Sb2SeTe2 [P-1], sheet, 1 layer
functional: r2SCAN+D3(BJ)
CBM depth below vacuum: 4.3 eV

BaNi4Au8 intermetallic [No. 139], neutral Ni_{Au} center (10-fold site), cell size N_atoms = 26
functional: DFT-PBEsol
remark: doubtful: it relaxed to a cell whose proportions differ from the given one's by over 8%
DOS near EF (about ±0.4 eV): 0.922 states/eV per atom

lead tin sulfide Pb2SnS3 [No. 44], (0 1 0) face, thickness t = 8.8 Å
functional: DFT (LDA)
calculated band-gap energy: 0.4 eV

barium bismuth oxide BaBi2O6 [No. 162], S_{O} center, 1 out of 18
functional: DFT (LDA)
calculated widest band gap in the vicinity of the Fermi level: 0.826 eV
calculated E_gap (HOMO-LUMO): 0.826 eV
experimental value: undoped BaBi2O6 (P-31m): optical gap = 1.93 eV (diffuse reflectance)

Pt4CuAl7 intermetallic [No. 160], neutral V_{Pt} center (site 3 of 4), cell size N_atoms = 48
functional: DFT-HSE06
DOS near EF (about ±0.4 eV): 0.319 states/eV per atom

Ag2ZnSiO4 [I-4], (100) surface, 12.4 Å film
functional: DFT-HSE06
valence band maximum below the vacuum level: 7.3 eV

In4AlP3Sb2 [No. 44]
functional: DFT-r2SCAN
cell volume per atom: 28 A^3/atom

CoOs3Ga intermetallic [No. 8]
functional: MACE-MPA-0 (machine-learned potential)
B0: 239 GPa

Th2N2Se [P-3m1], (11-20) surface, 8.0 Å film
functional: DFT-HSE06
average nearest-neighbor distance: 2.415 Å
slab thickness between the outermost nuclei: 6.296 Å
minimum interatomic distance: 2.222 Å

silver zinc gallium sulfide AgZn2GaS4 [No. 121], (1 0 0) face, thickness t = 11.0 Å
functional: HISS
calculated lowest direct band-gap energy E_dir: 3.003 eV

Ga5AlN4P2 [No. 143], neutral V_{N} center (next to 1 Al and 3 Ga), cell size N_atoms = 36
functional: DFT-HSE06
calculated E_gap (HOMO-LUMO): 0.000 eV

Au3Cu intermetallic [No. 139], (1 0 0) face, thickness t = 7.9 Å
functional: DFT-r2SCAN
average nearest-neighbor distance: 2.749 Å
slab thickness between the outermost nuclei: 6.007 Å
minimum interatomic distance: 2.679 Å